Calculated properties

* hydroxyl-covered monoclinic HfO2(001) with a bridging OH density of 7.6 × 10¹⁴ cm⁻², surface O atom (bonded to 2 Hf, and to Hf of the adsorbate; 0.7 Å below the adsorbate-free surface's top heavy atom; one of 2 alike) beside the adsorbed product of the step O-Hf(NMe2)3* + H2O → O-Hf(NMe2)2(OH)* + HNMe2 (earlier: Hf(NMe2)4 binds at O-H and loses NMe2 as HNMe2), at a coverage of 0.95/nm²: r2SCAN+rVV10 (remark: the product may have lower forms) shortest bond length O-Hf 2.02 Å, longest bond length O-Hf 2.16 Å, bond length O-Hf (to the adsorbate) 2.17 Å